an O vacancy with added 2 H near the interface of amorphous SiO2 on amorphous InGaZnO4 (model 2), 0.5 Å into the amorphous InGaZnO4 from interface 1 by HSE06 (remark: one site in one model; includes a wider rearrangement of the stack; a lower structure may be missing; not checked against measurements) -> E_B (positive = exothermic binding) from 2 atomic H, same charge +2 on both sides of the reaction 5.84 eV, total binding energy with respect to 2 isolated H atoms (positive = stable), Fermi level at the a-InGaZnO4 conduction band edge 5.84 eV